Calculated properties

perturbation theory (r²SCAN) run on hexagonal YHS (P-6m2, #187), temperature: 300, bands: hse06, carriers: holes, doping: 19 finished: high-frequency dielectric constant ε∞ used in the AMSET calculation = 7.0
perturbation theory (r²SCAN) run on hexagonal BeLi6O4 (P63mc, #186), temperature: 300, bands: hse06, carriers: holes, doping: 19 finished: high-frequency dielectric constant ε∞ used in the AMSET calculation = 2.8
perturbation theory (r²SCAN) run on monoclinic CuNaO2 (C2/m, #12) finished: high-frequency dielectric constant ε∞ used in the AMSET calculation = 5.0
perturbation theory (r²SCAN) run on Ga9As7S2Cl2 (Imm2), temperature: 300, bands: hse06, carriers: electrons, doping: 19 finished: high-frequency dielectric constant ε∞ used in the AMSET calculation = 7.9
perturbation theory (r²SCAN) run on rhombohedral InNaS2 (R-3m, #166), temperature: 300, bands: hse06, carriers: holes, doping: 19 finished: high-frequency dielectric constant ε∞ used in the AMSET calculation = 5.3
perturbation theory (r²SCAN) run on CdZnTe2 (P-4m2), temperature: 300, bands: hse06, carriers: electrons, doping: 19 finished: high-frequency dielectric constant ε∞ used in the AMSET calculation = 7.7
perturbation theory (r²SCAN) run on trigonal Al2InLa3H18 (P-3, #147), temperature: 300, bands: hse06, carriers: holes, doping: 19 finished: high-frequency dielectric constant ε∞ used in the AMSET calculation = 6.0
perturbation theory (r²SCAN) run on tetragonal CuLaOS (P4/nmm, #129), temperature: 300, bands: hse06, carriers: holes, doping: 19 finished: high-frequency dielectric constant ε∞ used in the AMSET calculation = 6.7
perturbation theory (r²SCAN) run on orthorhombic Ge2BiP3 (Pnma, #62), temperature: 300, bands: hse06, carriers: holes, doping: 19 finished: high-frequency dielectric constant ε∞ used in the AMSET calculation = 11.9
perturbation theory (r²SCAN) run on CuBr-IV, temperature: 300, bands: hse06, carriers: holes, doping: 19 finished: high-frequency dielectric constant ε∞ used in the AMSET calculation = 4.7
perturbation theory (r²SCAN) run on monoclinic GaPN2 (Cc, #9) finished: high-frequency dielectric constant ε∞ used in the AMSET calculation = 5.0
perturbation theory (PBEsol) run on tetragonal HoAgTe2 (P-421m, #113) finished: high-frequency dielectric constant ε∞ used in the AMSET calculation = 12.3
perturbation theory (r²SCAN) run on CdI2-type SnSe2 finished: high-frequency dielectric constant ε∞ used in the AMSET calculation = 9.2
perturbation theory (r²SCAN) run on monoclinic Sc7Na3S12 (C2/m, #12), temperature: 300, bands: hse06, carriers: holes, doping: 19 finished: high-frequency dielectric constant ε∞ used in the AMSET calculation = 6.2
perturbation theory (r²SCAN) run on orthorhombic Be4ZnSe5 (Imm2, #44), temperature: 300, bands: hse06, carriers: holes, doping: 19 finished: high-frequency dielectric constant ε∞ used in the AMSET calculation = 5.7
perturbation theory (r²SCAN) run on defect chalcopyrite In2ZnSe4, temperature: 300, bands: hse06, carriers: holes, doping: 19 finished: high-frequency dielectric constant ε∞ used in the AMSET calculation = 6.8
perturbation theory (r²SCAN) run on rhombohedral Bi2SeS2 (R-3m, #166), temperature: 300, bands: hse06, carriers: electrons, doping: 19 finished: high-frequency dielectric constant ε∞ used in the AMSET calculation = 12.6
perturbation theory (r²SCAN) run on TlScS2 (R-3m), temperature: 600, bands: hse06, carriers: electrons, doping: 19 finished: high-frequency dielectric constant ε∞ used in the AMSET calculation = 8.0
perturbation theory (r²SCAN) run on tetragonal ZnICl (P42/nmc, #137), temperature: 300, bands: hse06, carriers: holes, doping: 19 finished: high-frequency dielectric constant ε∞ used in the AMSET calculation = 3.6
DFT (r2SCAN) run on hexagonal ScKO2 (P63/mmc, #194), temperature: 300, carriers: electrons, doping: 19 finished: high-frequency dielectric constant ε∞ used in the AMSET calculation = 3.6, static dielectric constant used in AMSET = 15.1, polar phonon effective energy ħω_eff = 69 meV, longitudinal modulus M passed to AMSET = 198 GPa
perturbation theory (PBEsol) run on trigonal Sm2O2S (P-3m1, #164), temperature: 300, carriers: holes, doping: 19 finished: high-frequency dielectric constant ε∞ used in the AMSET calculation = 5.4
perturbation theory (r²SCAN) run on hexagonal LaH3 (P63cm, #185), temperature: 300, bands: hse06, carriers: holes, doping: 19 finished: high-frequency dielectric constant ε∞ used in the AMSET calculation = 5.9
perturbation theory (r²SCAN) run on tetragonal TiInSbO6 (P42nm, #102), temperature: 300, bands: hse06, carriers: holes, doping: 19 finished: high-frequency dielectric constant ε∞ used in the AMSET calculation = 4.9
perturbation theory (r²SCAN) run on orthorhombic GaCuSeS (I212121, #24) finished: high-frequency dielectric constant ε∞ used in the AMSET calculation = 8.4